DFT results

1. the reaction cymene* + O* → cyclo[C(C(CH3)2)CHCHC(CH3)CHCH]* + OH* on Ru(0001), cymene: p-cymene: rev-vdW-DF2 (remark: this method missed its lab check) activation barrier from the separately adsorbed reactants 1.41 eV
2. surface step CH3OH* + Br* → CH3O* + HBr* on the (110) face of molybdenum: r2SCAN+rVV10//rev-vdW-DF2 (remark: the same calculation in rev-vdW-DF2 missed its lab check) activation barrier from the separately adsorbed reactants 1.43 eV